We ran r²SCAN on the (10-10) face of trigonal NbMoCo₄ (space group P-3m1, No. 164) (film thickness 8.1 Å) (remark: doubtful: it includes the strain energy of another functional's geometry) and found that its specific surface energy is 2.79 J/m².
We ran HSE06 on the (100) face of tetragonal Fe₄Co₃ (space group I4/mmm, No. 139) (film thickness 7.0 Å) (remark: doubtful: it includes the strain energy of another functional's geometry) and found that its specific surface energy is 2.73 J/m².
When the (11-20) surface of Rb2MgFeH6 (space group P-3m1) (9.0 Å film) is calculated with GGA-PBEsol, the specific surface energy is 0.34 J/m².
When the (010) face of monoclinic Ag₂CdSiS₃Se (space group Cm, No. 8) (film thickness 7.8 Å) is calculated with HSE06, the specific surface energy is 0.34 J/m².
We ran GGA-PBEsol on the (010) surface of BeZn3SeTe3 (space group Cm) (6.2 Å film) and found that its specific surface energy is 0.33 J/m².
We ran HSE12s on the (010) surface of IrNi5Zn6 (space group Cmmm) (18.3 Å film) (remark: doubtful: it includes the strain energy of another functional's geometry) and found that its specific surface energy is 1.61 J/m².
We ran r2SCAN+SOC on the (110) surface of TiRh2Al3 (space group P4/mmm) (8.3 Å film) and found that its specific surface energy is 1.96 J/m².
When the (100) face of orthorhombic La₃AlO (space group Cmcm, No. 63) (film thickness 5.7 Å) is calculated with SevenNet-l3i5 (machine-learned potential), the specific surface energy is 0.44 J/m².
When the (10-11) face of rhombohedral Fe₃AlGe (space group R-3m, No. 166) (film thickness 4.2 Å) is calculated with GGA-PBEsol, the specific surface energy is 2.10 J/m².
When the (100) face of tetragonal ordered Mg₀.₂Cd₀.₈S₀.₆Te₀.₄ (space group I-4m2, No. 119) (film thickness 6.5 Å) is calculated with PET-OMat-S+D3(BJ) (machine-learned potential), the specific surface energy is 0.50 J/m².
When the (11-20) face of trigonal Rh₃Zn₂Sb (space group P-3m1, No. 164) (film thickness 6.5 Å) is calculated with SCAN+rVV10 (remark: doubtful: it includes the strain energy of another functional's geometry), the specific surface energy is 1.58 J/m².
We ran HISS on the (110) face of tetragonal Sc₂RuCo (space group P4/mmm, No. 123) (film thickness 4.4 Å) (remark: doubtful: it includes the strain energy of another functional's geometry) and found that its specific surface energy is 1.60 J/m².